cubic Fe3GaH in Pm-3m, no. 221 by r²SCAN → theoretical density 7.80 g/cm^3, cohesive energy of the solid 3.92 eV atom⁻¹, density of states at the Fermi energy 0.37 per eV per atom
ZrAlB in Cmcm by r²SCAN → formation energy -0.6 eV atom⁻¹
La2CI2 in P2/m by r2SCAN+rVV10 → calculated bandgap energy 0.1 eV
orthorhombic GdGa4 in Imma, no. 74 by r²SCAN → volume per atom 19 Å³/atom